Q: What does TASK on r²SCAN+rVV10 geometries give for 2H-MoS2 (space group P63/mmc) with V replacing 2% of the Mo atoms (3.7×10²⁰ cm⁻³) (bulk layered crystal, periodic array of neutral dopants, at the undoped r2SCAN+rVV10 lattice, no spin-orbit coupling) (remark: not checked against measurements)?
A: The energy of the conduction valley at K relative to the valley between Γ and K (undoped host) is -0.072 eV and the change on doping in the energy of the conduction valley at K relative to the valley between Γ and K is -0.008 eV.